DFT results

When Ir/Pt(111) (single adatom, 3% biaxial compression) is calculated with transition-state theory on PBEsol with r²SCAN+rVV10's prefactor (remark: not checked against measurements), the surface-diffusion hop rate per path, lowest-barrier direction, 25 °C is 2.6e+08 s⁻¹, the surface-diffusion hop rate per path, lowest-barrier direction, 100 °C is 1.5e+09 s⁻¹, the surface-diffusion hop rate per path, lowest-barrier direction, 250 °C is 1e+10 s⁻¹ and the surface-diffusion hop rate per path, lowest-barrier direction, 400 °C is 3e+10 s⁻¹.